DFT results

| Compound | Symmetry | Case | Method | Remark | Result |
|---|---|---|---|---|---|
| WMoS2Te2 | Pm, no. 6 | - | PET-OMat-S (machine-learned potential) | doubtful: it includes the strain energy of another functional's geometry | formation energy -0.37 eV/atom |
| SnGe5 | C2/m | (100) surface, 12.5 Å film, hydrogen-capped | PBE | - | EA 4.10 eV |